Computed values

otherwise H-covered Si(110), band of the bend of SiH bonded to three Si (8 modes per cell) at the reacting site after the step GaCl3(g) → GaCl2* + Cl* (at two bonded surface atoms (bare Si and bare Si)), 1.3 nm² cell | DFT-PBEsol (remark: not checked against measurements; the product may have lower forms; rough, from few k-points) | infrared intensity per cell, sum of the two in-plane polarizations: 2100 km/mol
clean Al(111) surface, band of the skeletal bend at N bonded to two Al and two C (mixed with the symmetric Al-N stretch of N bonded to two Al and two C; one mode per cell) at the reacting site before the step SiMe3* → SiMe2* + Me* (earlier: SiMe3(NMe2) dissociates at its bond to NMe2), 1.1 nm² cell | DFT-PBEsol (remark: not checked against measurements) | out-of-plane IR intensity per cell: 3.5 km/mol
β-Si<sub>3</sub>N<sub>4</sub>(0001) functionalized with NH<sub>2</sub> at 6.0/nm² and NH at 6.0/nm², band of the rock of NH2 bonded to Si (one mode per cell) at the reacting site after the step N-HfCl2(NH2)* + NH3 → N-HfCl(NH2)2* + HCl (earlier: HfCl4 binds at N-H and loses Cl as HCl, then NH3 replaces the grafted group's Cl with NH2, releasing HCl), 1.5 nm² cell | r2SCAN+rVV10 (remark: not checked against measurements; the product may have lower forms; less sure, as it couples to atoms that were held) | out-of-plane IR intensity per cell: 0.0 km/mol
AlN(10-10) fully covered with Al–OH and N–H groups (one adsorbate per top-layer Al or N), band of the Al-O stretch of OH bonded to Al and Hf (one mode per cell) at the reacting site after the step O-H* + Hf(NMe2)4 → O-Hf(NMe2)3* + HNMe2, 0.9 nm² cell | DFT-PBEsol (remark: not checked against measurements; the product may have lower forms) | out-of-plane IR intensity per cell: 33 km/mol